compound & system & theory & remark & result \\
\hline
vitreous Nb$_{2}$O$_{5}$ & reaction Nb-O + HCl → Nb-Cl + H-O of one molecule with one Nb-O bond, attack on the Nb of an NbO5 unit at one 2.09 Å bond chosen for a low saddle point, leaving O shared by 2 Nb with a bridging angle of 127° & PBE0-D3(BJ) on r²SCAN+rVV10 geometries & a learned potential made the glass & calculated E$_{g}$ (Γ point, unreacted cell without the molecule) 5.09 eV \\
pristine Al(111) & F atom (bonded to C; one of 6 alike) of intact adsorbed hexafluoroacetylacetone (enol), adsorbate coverage of 0.91 per nm² & PBEsol ΔSCF on r²SCAN+rVV10 geometries & not checked against measurements; the hole is probably overscreened in this small cell & core-level F 1s binding-energy shift (relative to F bonded to C in gaseous Hhfac, a mean over 6 such atoms, after adding the adsorbate-free surface's work function) -2.04 eV \\
zinc monoxide & Ir atom occupying a Zn lattice site, q = 0, S = 3/2, approximately C_3v symmetry & PBEsol on HSE06 geometries & - & spin population summed over all Ir atoms 2.06 electrons; spin population summed over all O atoms 0.78 electrons; spin population summed over all Zn atoms 0.16 electrons \\
amorphous In-Ga oxide (In:Ga = 1:1) & O atom (bonded to 2 In and 2 Ga; 3.17 Å from the defect) at an O vacancy (charge 0; the missing O was bonded to 1 In and 2 Ga; nearest metals Ga at 1.4 Å, In at 1.9 Å, Ga at 2.2 Å, In at 3.6 Å and Ga at 3.7 Å) & r2SCAN & not checked against measurements; a learned potential made the glass; with the core hole its sign may differ & initial-state O 1s binding energy relative to the average for oxygen in the defect-free film 0.40 eV; O 1s binding energy shift in the initial-state approximation, relative to the same atom without the defect -0.17 eV \\
(001) facet of monoclinic-phase HfO$_{2}$, fluorinated to 7.6 bridging F per nm² & surface Hf atom (bonded to 4 O and 2 F, and to Br of the adsorbate; 1.1 Å below the adsorbate-free surface's top heavy atom) beside intact adsorbed HBr, adsorbate coverage of 0.95 per nm² & HSE06 ΔSCF on r²SCAN+rVV10 geometries & its lab check passed, but had no case like this; one of several forms of this termination; the surface is metastable, as it has a lower form; at best metastable, as a reacted form is lower; less sure for a transition metal in a compound & Hf 4f7/2 binding energy shift relative to the substrate peak 0.20 eV \\
rock salt AlN with As on 2.08% of the anion sites & unstrained Al$_{48}$N$_{47}$As supercell & LDA & not checked against measurements & unit-cell parameter a 4.044 angstrom \\
gallium dangling bond back-bonded to three arsenic atoms near the interface of HfO$_{2}$ with the (110) surface of GaAs & 1.0 Å into the GaAs from interface 2, the lower (110) face of GaAs against HfO2, total charge 0, reaction: Ga• + H2O → Ga-OH + H & LC-ωPBE + transition-state theory with a kT/h prefactor & one path at one site in one model; the dangling bond's spin starts on another atom; the released atom ends up bonded, not free; not checked against measurements & log10 of the ZPE-corrected reverse rate constant in s⁻¹ at 125 °C -2.1; log10 of the ZPE-corrected reverse rate constant in s⁻¹ at 400 °C 4.3 \\
geminal-silanol-terminated α-quartz SiO$_{2}$(0001) (9.7 OH nm⁻²) & etch step (*O)SiF3 + H(g) → *OH + SiF3(g) (H• breaking the last Si-O back bond, from the O side; once the site has reacted with 1 HF), simulation box with 1.44 nm² in-plane area & rev-vdW-DF2//r²SCAN+rVV10 & not checked against measurements & energy of the separated products relative to the separated reactants 0.39 eV \\
a-In-Ga-O (cation ratio In:Ga = 2:1) & In atom (neighbours O at 2.10, 2.11, 2.17, 2.43, 2.44 and 2.55 Å; H at 1.96 Å; nearest metal Ga at 3.20 Å; 1.96 Å from the defect) at interstitial H (charge -1; as H on metal; nearest metals In at 2.0 Å, In at 2.0 Å, Ga at 3.0 Å, Ga at 3.2 Å and In at 3.5 Å) & HSE06 ΔSCF on r²SCAN geometries & not checked against measurements; a learned potential made the glass; usually not the lowest form at this charge; includes a lasting rearrangement of the glass; without the cell's charged background, about 0.2 eV higher per unit of positive charge & In 3d chemical shift in binding energy, referenced to the average of all In sites in the defect-free film -0.19 eV \\
vitreous LaAlO$_{3}$ & reaction Al-O + H2 → Al-H + H-O of one molecule with one Al-O bond, at one 1.76 Å bond of the attacked AlO4 unit, selected for low transition-state energy, the leaving O bound to 1 Al and 3 La at 84°, 123° and 131° from the bond & r²SCAN+rVV10 & a learned potential made the glass; other bonds change too; the attacked bond doesn't fully break & ZPE(products) − ZPE(free reactant molecule) − ZPE(empty glass) 0.21 eV \\
Ti atom occupying an W site in amorphous Ni$_{55}$W$_{45}$ & averaged over sites & PBEsol on r²SCAN geometries & not checked against measurements; a learned potential made the glass; only 1 site gave a value & substitution energy relative to bulk Ti and bulk W -0.76 eV \\
Ge(100)-(2×1), with one H on each dimer atom & C atom (in C4H12NSi; bonded to 2 H, N and C; one of 2 alike) of the adsorbed product of the step Ge-H* + SiH2(NEt2)2 → Ge-SiH2(NEt2)* + HNEt2, coverage 0.78 per nm² & r²SCAN ΔSCF on r²SCAN+rVV10 geometries & its lab check passed, but had no case like this; the product may have lower forms & C 1s core ionization energy (relative to the vacuum level of the surface with no adsorbate, calibrated using one experimental peak) 290.53 eV \\